Simulation summary

Formula; Space group; System; Functional; Volume per atom [Å^3/atom]
orthorhombic GeSi2N4; Imma; -1.2% [100] uniaxial strain; GFN1-xTB (tight binding); 9
trigonal YScAlN3; P3m1; -; PET-MAD-S 1.6 (machine-learned potential); 11
cubic Na3SbO3; I-43m; 6 GPa; MACE-MPA-0 (machine-learned potential); 14
orthorhombic ordered Sn0.5Ge0.5N; Ima2; -0.75% biaxial strain parallel to (001); vdW-DF-C09; 14